Simulation summary

Calculations on a vacancy on the Ga sublattice (V(Ga)) in CdGaPS (R3m, no. 160) (growth conditions giving the lowest defect formation energy) with r2SCAN with HSE06 band edges yield a formation energy with the Fermi level at midgap of 3.12 eV.
With r2SCAN with HSE06 band edges, we obtain for a vacancy on the Bi sublattice (V(Bi)) in Bi4Ta2O11 (P-1, no. 2) (Wyckoff 2i, x = 0.26, y = 0.37, z = 0.02, growth conditions giving the defect its lowest formation energy) a formation energy with the Fermi level at midgap of 0.61 eV.
Calculations on F incorporated on the O sublattice (F(O)) in Au(SeO3)Cl (P-1, no. 2) (Wyckoff position 2i (0.34, 0.65, 0.05), chemical potentials set by the decomposition products) with r2SCAN+rVV10 with HSE06 band edges (remark: further charges may be stable) yield a formation energy with the Fermi level at midgap of 0.75 eV.
Calculations on N incorporated on the O sublattice (N(O)) in Li3NbO4 (P2/c, no. 13) (4g position, fractional coordinates 0.27, 0.39, 0.5, growth environment where the defect forms most readily) with r2SCAN with HSE06 band edges (remark: further charges may be stable) yield a formation energy with the Fermi level at midgap of 1.71 eV.